Calculated properties

Calculations on a free-standing (001) slab of monoclinic (P21/c) ZrO₂ with 4 cation layers (uncovered surfaces) with r2SCAN+rVV10 (remark: not checked against measurements) yield a mean interplanar spacing of cation planes 1 and 2 over both film surfaces, indexed from each surface inwards of 2.667 angstrom and a mean interplanar spacing of cation planes 2 and 3 over both film surfaces, indexed from each surface inwards of 2.669 angstrom.
With r2SCAN+rVV10, we obtain for a free-standing (100) slab of monoclinic (P21/c) HfO₂ with 6 cation layers (surface substitution 3 O → 2 N, coverage 1 per 27 Å² on each side) (remark: not checked against measurements) a distance between cation planes 1 and 2, counting from the side with the higher vacuum potential of 2.031 angstrom, a distance between cation planes 2 and 3, counting from the side with the higher vacuum potential of 2.764 angstrom, a distance between cation planes 3 and 4, counting from the side with the higher vacuum potential of 2.234 angstrom, a distance between cation planes 4 and 5, counting from the side with the higher vacuum potential of 2.787 angstrom and a distance between cation planes 5 and 6, counting from the side with the higher vacuum potential of 2.048 angstrom.
Calculations on a Pca2_1 Hf₀.₅Zr₀.₅O₂ (100) slab in vacuum (6 cation layers) (polarization along c, alternating Hf/Zr cation planes, 2×1 cell, bare surfaces) with r2SCAN+rVV10 (remark: not checked against measurements) yield an out-of-plane distance between metal-ion layers 1 and 2, numbered from the positively poled face of 2.654 angstrom, an out-of-plane distance between metal-ion layers 2 and 3, numbered from the positively poled face of 2.646 angstrom, an out-of-plane distance between metal-ion layers 3 and 4, numbered from the positively poled face of 2.640 angstrom, an out-of-plane distance between metal-ion layers 4 and 5, numbered from the positively poled face of 2.645 angstrom and an out-of-plane distance between metal-ion layers 5 and 6, numbered from the positively poled face of 2.610 angstrom.